## clean (110) facet of Mo, reaction Ru(tmm)(CO)3 → C7H5O3Ru* + H* (by C-H scission; Ru(tmm)(CO)3 = tricarbonyl(trimethylenemethane)ruthenium) at a full inhibitor layer of pyridine (bound by pyridine → C5H4N* + ½ H2; 4.6 per nm²), 1.54 nm² periodic slab, gas held at 10 Pa
transition-state theory on r2SCAN+rVV10 results
remark: not checked against measurements; assumes that the H is carried off; with estimated vibrations
log10 of the site-normalised net rate (s⁻¹) at 150 °C, parallel reactions not considered: -22.6
log10 of the site-normalised net rate (s⁻¹) at 250 °C, parallel reactions not considered: -18.9
log10 of the site-normalised net rate (s⁻¹) at 350 °C, parallel reactions not considered: -16.3